{"formula": "Fe1 Mn3", "sg": "P6₃/mmc", "case": "(101̄1) slab, 11.5 Å thick film", "xc": "r²SCAN", "E_vac − EF [eV]": 4.6}
{"formula": "Al2 O8 Sn1 W1", "sg": "Cm", "xc": "EV93", "theoretical largest energy gap near the Fermi level [eV]": 2.170, "theoretical HOMO-LUMO gap [eV]": 2.170}